First-principles data

- α-cristobalite SiO2(101) surface with 4.9 single silanol groups per nm², loss peak (mostly the antisymmetric deformation of CH3 bonded to Si) in the infrared difference spectrum (after less before, reacting groups only, field normal to the surface, 20 cm-1 line width) of the step O-SiMe3* + AlMe3 → O-AlMe2* + SiMe4 (earlier: SiMe3(NMe2) binds at O-H and loses NMe2 as HNMe2), 1.6 nm² surface cell: r2SCAN+rVV10 (remark: not checked against measurements; the product may have lower forms) IR intensity loss per cell (equivalent single line of the same peak height) 5.8 km/mol
- InGaZnO4 (amorphous, surface OH: 6.9 nm⁻²), loss peak (mostly the C-C stretch of CH3 bonded to C) in the infrared difference spectrum (after less before, reacting groups only, field normal to the surface, 20 cm-1 line width) of the step O-H* + O-SiH2(NHtBu)* → (O)2SiH2* + tBuNH2 (earlier: SiH2(NHtBu)2 binds at O-H and loses NHtBu as tBuNH2), 1.2 nm² surface cell: r2SCAN+rVV10 (remark: not checked against measurements; one small patch, and a learned potential made the glass; the product may have lower forms) IR intensity loss per cell (equivalent single line of the same peak height) 21 km/mol